Calculated properties

## HfZrO4 in Pc, V(O), O site, CN = 2 Hf + 2 Zr, ⟨d⟩ = 2.19 Å, M = 1 μB (q = +1) and 0 μB (q = 0), metastable geometry for q = +1
HISS + one-dimensional multiphonon theory with HSE06 coupling results
remark: other routes probably dominate; such values missed their lab check badly, and real capture can be far faster
electron capture cross-section σ_n at 300 K via direct multiphonon emission, defect charge q = +1 before capture: 8.1e-17 cm²

## gas-phase reaction SiH2I2 + H2O → SiHI2(OH) + H2
ωB97M-V//PBE0-D3(BJ) results
remark: not checked against measurements; the barrier from the reactants' complex may be much higher
Δ‡H (one step, 298 K, from separated reactants): 134.5 kJ/mol
single-step Gibbs energy of the transition state relative to separated reactants at 298 K and 1 bar: 177 kJ/mol
single-step Gibbs energy of the transition state relative to separated reactants at 500 K and 1 bar: 207 kJ/mol
single-step Gibbs energy of the transition state relative to separated reactants at 700 K and 1 bar: 236 kJ/mol

## aqueous oxidation of the Si-B bond of SiH2(OH)-BH3⁻ (a cluster model of boron-doped silicon) by peracetic acid, single-step oxidation in 1 M etchant, 3 extra water molecules treated explicitly
B3LYP-D4/C-PCM results
remark: this method missed its lab check
Gibbs free energy increase at 25 °C between the two points that define the ωB97M-V barrier: 79.3 kJ/mol

## the aqueous reaction H2O + SiH2(OH)(GeH3) → SiH2(OH)2 + GeH4, undissociated molecules at 1 mol/L in pure water, no explicit solvent
LC-ωPBE-D3(BJ)/SMD//B3LYP-D4 results
remark: checked against only a few measurements
Gibbs free energy change for the reaction at 25 °C: -93.4 kJ/mol

## amorphous In2O3, O atom (bonded to 4 In at 2.07 to 2.26 Å), defect-free quenched configuration #4
LAK on r2SCAN geometries results
remark: such values missed their lab check; a learned potential made the glass
nuclear quadrupole coupling constant C_Q of ¹⁷O: -1.78 MHz

## low-density a-InGaZnO4 model with ρ = 4.75 g·cm⁻³, In atom (bonded to 5 O; 2.72 Å from the defect) at interstitial H (charge +1; as a hydroxyl; nearest metals Ga at 2.4 Å, In at 2.7 Å, Zn at 2.9 Å, In at 2.9 Å and Zn at 3.2 Å)
DFT-r2SCAN results
remark: not checked against measurements; a learned potential made the glass; without the cell's charged background, about 0.2 eV higher per unit of positive charge; with the core hole its sign may differ
In 1s binding energy shift in the initial-state approximation, relative to the In mean in the pristine film: 0.51 eV
initial-state In 1s core-level binding energy shift relative to the same atom in the defect-free structure: 0.50 eV

## gaseous HfCl4(NCMe), name: (acetonitrile)tetrachlorohafnium
ωB97M-V//ωB97X-D3(BJ) results
r_rms (added-electron orbital, anion at its optimized geometry): 2.0 Å

## LaCu2Sn2 in P4/nmm, r2SCAN-relaxed structure
r2SCAN + spin-orbit coupling results
v_F (Fermi-surface average): 6.79 ×10⁵ m/s

## amorphous 4:2:3 indium-gallium-zinc oxide, In atom (bonded to 5 O; 3.51 Å from the defect) at an O vacancy holding one H (charge +1; as H on metal; the missing O was bonded to 2 In and 1 Zn; nearest metals In at 2.0 Å, Zn at 2.1 Å, In at 2.1 Å, Ga at 3.5 Å and In at 3.5 Å)
DFT-r2SCAN results
remark: not checked against measurements; a learned potential made the glass; without the cell's charged background, about 0.2 eV higher per unit of positive charge; with the core hole its sign may differ
In 1s binding energy shift in the initial-state approximation, relative to the In mean in the pristine film: 0.69 eV
initial-state In 1s core-level binding energy shift relative to the same atom in the defect-free structure: 0.13 eV

## monoclinic HfO2 in P21/c, Ru on Hf's site, net spin 3 μB at charge +1 and 2 μB at charge 0
DFT-r2SCAN results
remark: such energies were too low in their lab check
vertical photoluminescence energy for electron capture at charge +1: 2.48 eV
vertical photoionization energy for electron emission from charge state 0: 3.91 eV

## the gas-phase reaction [MoOF4]2 → 2 MoOF4
ωB97M-V//PBE0-D3(BJ) results
remark: not checked against measurements
dissociation enthalpy (T = 298 K): 57.0 kJ/mol
reaction Gibbs free energy at 298 K and 1 bar: 7 kJ/mol
reaction Gibbs free energy at 500 K and 1 bar: -29 kJ/mol
reaction Gibbs free energy at 700 K and 1 bar: -64 kJ/mol

## NH3 adsorbate on a bare diamond(100) slab, symmetric (2×1) dimer reconstruction, molecularly adsorbed at 0.99 per nm²
r2SCAN+rVV10 results
energy cost of deforming the surface to its adsorbed geometry: 0.91 eV
deformation energy of the adsorbate: 0.05 eV
adsorbate-slab interaction energy, excluding deformation energies: -1.98 eV
nonlocal dispersion contribution to the adsorption energy: -0.21 eV
ΔZPVE upon adsorption: 0.18 eV
highest harmonic wavenumber of the adsorbate: 3412 1/cm